formula & space group & system & functional & remark & result \\
\hline
h-BN & P63/mmc & Al on B's site next to B on N's site, at the measured lattice, charge -2, atom: B with 3 B at 1.60 to 1.79 Å and 1 Al at 1.88 Å, part of the defect & PBEsol ΔSCF on r²SCAN geometries & such values missed their lab check, which had only other elements & E_B(B 1s) − E_B(B 1s, perfect crystal) -7.21 eV \\
pristine Al(111) & - & B atom (in B2H5; bonded to 3 H and B, and to Al of the surface) of the adsorbed product of the step B2H6 → H* + B2H5* (B2H6 dissociates at its B-H bond), coverage 0.91 per nm² & PBEsol ΔSCF on r²SCAN+rVV10 geometries & not checked against measurements; the product may have lower forms & B 1s CLS (reference: B bonded to 4 H and B in B2H6 gas, adsorbate-free surface WF added) -3.51 eV \\
bare monoclinic HfO2(001) & - & B atom (bonded to 3 Cl, and to O of the surface) of intact adsorbed BCl3, coverage 0.95 per nm² & PBEsol ΔSCF on r²SCAN+rVV10 geometries & not checked against measurements; the surface is metastable, as it has a lower form; at best metastable, as a reacted form is lower; a bond of the surface opens & B 1s core-level shift with respect to B bound to 3 Cl atoms in gaseous BCl3 -1.36 eV \\
(001)-oriented anatase TiO2 after surface hydroxylation (4.7 × 10¹⁴ terminal OH groups/cm²) & - & B atom (bonded to 3 F, and to O of the surface) of intact adsorbed BF3, coverage 0.78 per nm² & HSE06 ΔSCF on r²SCAN+rVV10 geometries & not checked against measurements; the real surface's full reconstruction is left out & B 1s core-level shift with respect to B bound to 3 F atoms in gaseous BF3 -3.68 eV \\
diamond (C) & - & defect pair of a substitutional boron dopant and a substitutional sulfur dopant, charge +1, atom: B with 3 C at 1.56 Å and 1 S at 1.72 Å, part of the defect & r²SCAN ΔSCF & such values missed their lab check, which had only other elements; one k-point can split like atoms by about 0.3 eV & B 1s binding energy minus that of boron substituting for carbon in charge state -1 3.09 eV; initial-state component of the B 1s XPS chemical shift, referenced to boron substituting for carbon in the -1 charge state 3.14 eV; final-state component of the B 1s CLS (vs. B_C with q = -1) -0.05 eV \\
4H-SiC & - & defect pair of aluminum substituting for silicon and boron substituting for silicon, 4H polytype, charge 0, on the Si site with 4 C at 1.88 to 1.89 Å and the Si site with 4 C at 1.89 to 1.90 Å, atom: B with 3 C at 1.60 to 1.66 Å, part of the defect & r²SCAN ΔSCF & such values missed their lab check, which had only other elements; less sure, as charge may have moved towards the hole & B 1s binding energy minus that of boron substituting for silicon in charge state -1 0.61 eV; final-state component of the B 1s CLS (vs. B_Si with q = -1) -0.02 eV \\
clean p(2×2)-reconstructed Si0.5Ge0.5(100) surface with asymmetric dimers & - & B atom (in BCl2; bonded to 2 Cl, and to Ge of the surface) of reacted BCl3 (split into BCl2 (on Ge) and Cl (on Si)), coverage 0.82 per nm² & r²SCAN ΔSCF on r²SCAN+rVV10 geometries & not checked against measurements; one random arrangement of the alloy; other products may be lower; less sure, as electrons probably drifted into a level that the hole pulls down & B 1s core-level shift with respect to B bound to 3 Cl atoms in gaseous BCl3 -3.81 eV; final-state term of ΔBE(B 1s) vs. gas-phase BCl3 (reference B bonded to 3 Cl) -2.95 eV \\
pristine Pt(111) & - & B atom (in B2H3; bonded to 2 H and B, and to 2 Pt of the surface; one of 2 alike) of reacted B2H6 (split into B2H3 (on Pt) and 3 × H (on Pt)), coverage 0.94 per nm² & RPBE ΔSCF on r²SCAN+rVV10 geometries & not checked against measurements; other products may be lower & B 1s CLS (reference: B bonded to 4 H and B in B2H6 gas, adsorbate-free surface WF added) -2.40 eV \\